Simulation summary

crystal, case, method, remark, result
amorphous 3:1:1 indium-gallium-zinc oxide, "In atom (neighbours O at 2.10, 2.19, 2.21 and 2.24 Å; H at 1.74 Å; nearest metal In at 3.33 Å; 1.74 Å from the defect) at an O vacancy holding two H (charge 0; as two H on metals; the missing O was bonded to 1 In and 2 Ga; nearest metals Ga at 2.0 Å, Ga at 2.2 Å, In at 2.7 Å, In at 3.4 Å and In at 3.6 Å)", LAK on r2SCAN geometries, "such values missed their lab check, which had only other elements; a learned potential made the glass", ¹¹⁵In NQCC (C_Q) -228 MHz; quadrupolar asymmetry parameter ηQ 0.83
amorphous In-Ga oxide (In:Ga = 2:1), "In atom (bonded to 5 O; 3.10 Å from the defect) at interstitial H (charge -1; as a hydroxyl; nearest metals Ga at 2.5 Å, In at 2.7 Å, In at 2.8 Å, In at 3.0 Å and In at 3.1 Å)", LAK on r2SCAN geometries, "such values missed their lab check, which had only other elements; a learned potential made the glass; it may ionize in a larger cell; metals trap two of the electrons, and in HSE06 such forms are almost never as stable as charge +1; includes a lasting rearrangement of the glass", ¹¹⁵In NQCC (C_Q) -162 MHz
amorphous In-Ga mixed oxide with a molar In-to-Ga ratio of 1:2, "In atom (bonded to 6 O at 2.05 to 2.51 Å), defect-free, quenched sample 3", r²SCAN, "such values missed their lab check, which had only other elements; a learned potential made the glass", ¹¹⁵In NQCC (C_Q) 343 MHz; quadrupolar asymmetry parameter ηQ 0.16
amorphous In-Ga mixed oxide with a molar In-to-Ga ratio of 3:1, "In atom (bonded to 5 O at 2.11 to 2.19 Å), defect-free, quenched sample 6", HSE06 on r2SCAN geometries, "such values missed their lab check, which had only other elements; a learned potential made the glass", ¹¹⁵In NQCC (C_Q) 269 MHz
amorphous In-Zn mixed oxide with a molar In-to-Zn ratio of 5:1, "In atom (bonded to 6 O at 2.05 to 2.33 Å), defect-free, quenched sample 7", HSE06 on r2SCAN geometries, "such values missed their lab check, which had only other elements; a learned potential made the glass; the sign means little, as η is near 1", ¹¹⁵In NQCC (C_Q) 171 MHz
amorphous In-Zn oxide (In:Zn = 2:1), "In atom (bonded to 5 O; 3.36 Å from the defect) at an O vacancy (charge 0; the missing O was bonded to 3 In; nearest metals In at 1.3 Å, In at 1.7 Å, In at 3.4 Å, Zn at 3.5 Å and In at 3.5 Å)", r²SCAN, "such values missed their lab check, which had only other elements; a learned potential made the glass; the structure isn't a minimum in HSE06; it may ionize in a larger cell; includes a lasting rearrangement of the glass", ¹¹⁵In NQCC (C_Q) -202 MHz; quadrupolar asymmetry parameter ηQ 0.61
amorphous In-Zn mixed oxide with a molar In-to-Zn ratio of 1:1, "In atom (bonded to 5 O; to 6 O without the defect; 2.85 Å from the defect) at an O vacancy holding two H (charge 0; as two H on metals; the missing O was bonded to 3 In and 1 Zn; nearest metals Zn at 1.9 Å, In at 2.1 Å, In at 2.2 Å, In at 2.8 Å and In at 3.0 Å)", r²SCAN, "such values missed their lab check, which had only other elements; a learned potential made the glass", ¹¹⁵In NQCC (C_Q) 141 MHz; quadrupolar asymmetry parameter ηQ 0.12
amorphous In-Ga-Zn oxide (In:Ga:Zn = 3:2:1), "In atom (bonded to 5 O; 3.21 Å from the defect) at an O vacancy holding one H (charge +1; as H on metal; the missing O was bonded to 3 In; nearest metals In at 2.0 Å, In at 2.5 Å, In at 3.2 Å, In at 3.3 Å and Ga at 3.5 Å)", r²SCAN, "such values missed their lab check, which had only other elements; a learned potential made the glass", ¹¹⁵In NQCC (C_Q) 428 MHz; quadrupolar asymmetry parameter ηQ 0.36
non-crystalline In2O3, "In atom (neighbours O at 2.05, 2.12, 2.16, 2.18 and 2.20 Å; nearest metal In at 3.17 Å; 2.13 Å from the defect) at an O vacancy (charge +2; the missing O was bonded to 4 In; nearest metals In at 2.1 Å, In at 2.1 Å, In at 2.6 Å, In at 3.0 Å and In at 3.5 Å)", HSE06 on r2SCAN geometries, "such values missed their lab check, which had only other elements; a learned potential made the glass", ¹¹⁵In NQCC (C_Q) 221 MHz; quadrupolar asymmetry parameter ηQ 0.82
a-InGaZnO4 (cooling rate 3 K/ps), "In atom (bonded to 6 O; 2.83 Å from the defect) at interstitial H (charge -1; as H on metal; nearest metals Ga at 1.8 Å, In at 1.9 Å, Ga at 2.6 Å, In at 2.8 Å and Zn at 3.5 Å)", r²SCAN, "such values missed their lab check, which had only other elements; a learned potential made the glass; usually not the lowest form at this charge; includes a lasting rearrangement of the glass", ¹¹⁵In NQCC (C_Q) -294 MHz; quadrupolar asymmetry parameter ηQ 0.79
amorphous In-Zn mixed oxide with a molar In-to-Zn ratio of 1:2, "In atom (bonded to 6 O; 3.64 Å from the defect) at interstitial H (charge +1; as a hydroxyl; nearest metals Zn at 2.4 Å, Zn at 2.5 Å, Zn at 2.6 Å, Zn at 2.7 Å and In at 2.7 Å)", LAK on r2SCAN geometries, "such values missed their lab check, which had only other elements; a learned potential made the glass", ¹¹⁵In NQCC (C_Q) 95 MHz
amorphous In-Zn mixed oxide with a molar In-to-Zn ratio of 1:3, "In atom (bonded to 5 O; 3.84 Å from the defect) at an O vacancy with one H 2.1 Å away (charge -1; as H on metal; the missing O was bonded to 2 In and 2 Zn; the metals nearest to the vacant site are Zn at 1.7 Å, In at 2.0 Å, Zn at 2.3 Å, In at 2.6 Å and Zn at 2.6 Å)", r²SCAN, "such values missed their lab check, which had only other elements; a learned potential made the glass; it may ionize in a larger cell; metals trap two of the electrons, and in HSE06 such forms are almost never as stable as charge +1", ¹¹⁵In NQCC (C_Q) -129 MHz; quadrupolar asymmetry parameter ηQ 0.68
amorphous 10:1:1 indium-gallium-zinc oxide, "In atom (bonded to 6 O; 3.67 Å from the defect) at an O vacancy (charge +2; the missing O was bonded to 4 In; nearest metals In at 2.0 Å, In at 2.2 Å, In at 2.3 Å, In at 2.3 Å and Ga at 3.4 Å)", HSE06 on r2SCAN geometries, "such values missed their lab check, which had only other elements; a learned potential made the glass", ¹¹⁵In NQCC (C_Q) 158 MHz
amorphous 2:3:1 indium-gallium-zinc oxide, "In atom (bonded to 5 O at 2.01 to 2.58 Å), defect-free, quenched sample 8", r²SCAN, "such values missed their lab check, which had only other elements; a learned potential made the glass", ¹¹⁵In NQCC (C_Q) -288 MHz; quadrupolar asymmetry parameter ηQ 0.52
amorphous 5:1:3 indium-gallium-zinc oxide, "In atom (bonded to 5 O; to 6 O without the defect; 2.45 Å from the defect) at interstitial H (charge +1; as a hydroxyl; nearest metals In at 2.5 Å, Ga at 2.5 Å, Zn at 2.9 Å, In at 2.9 Å and In at 3.1 Å)", HSE06 on r2SCAN geometries, "such values missed their lab check, which had only other elements; a learned potential made the glass; includes a lasting rearrangement of the glass", ¹¹⁵In NQCC (C_Q) 278 MHz
amorphous In-Ga-Zn oxide (In:Ga:Zn = 5:1:6), "In atom (bonded to 5 O; 2.80 Å from the defect) at an O vacancy (charge 0; the missing O was bonded to 3 In and 1 Zn; nearest metals Zn at 1.6 Å, In at 2.1 Å, In at 2.3 Å, In at 2.8 Å and In at 2.9 Å)", r²SCAN, "such values missed their lab check, which had only other elements; a learned potential made the glass", ¹¹⁵In NQCC (C_Q) -201 MHz; quadrupolar asymmetry parameter ηQ 0.52
amorphous 2:1:3 indium-gallium-zinc oxide, "In atom (bonded to 5 O; to 6 O without the defect; 2.29 Å from the defect) at an O vacancy holding one H (charge +1; as H on metal; the missing O was bonded to 2 In and 2 Zn; nearest metals Zn at 2.0 Å, In at 2.3 Å, In at 2.3 Å, Zn at 3.0 Å and Zn at 3.1 Å)", r²SCAN, "such values missed their lab check, which had only other elements; a learned potential made the glass", ¹¹⁵In NQCC (C_Q) -148 MHz; quadrupolar asymmetry parameter ηQ 0.85
amorphous In-Ga oxide (In:Ga = 1:1), "In atom (bonded to 4 O at 2.05 to 2.13 Å), defect-free, quenched sample 5", HSE06 on r2SCAN geometries, "such values missed their lab check, which had only other elements; a learned potential made the glass", ¹¹⁵In NQCC (C_Q) 238 MHz
amorphous In-Ga mixed oxide with a molar In-to-Ga ratio of 1:5, "In atom (neighbours O at 2.06, 2.08, 2.18, 2.18 and 2.23 Å; nearest metal Ga at 3.12 Å; 1.93 Å from the defect) at an O vacancy (charge +2; the missing O was bonded to 1 In and 2 Ga; nearest metals In at 1.9 Å, Ga at 2.0 Å, Ga at 2.6 Å, Ga at 2.7 Å and In at 3.3 Å)", r²SCAN, "such values missed their lab check, which had only other elements; a learned potential made the glass; includes a lasting rearrangement of the glass; the sign means little, as η is near 1", ¹¹⁵In NQCC (C_Q) 213 MHz; quadrupolar asymmetry parameter ηQ 0.94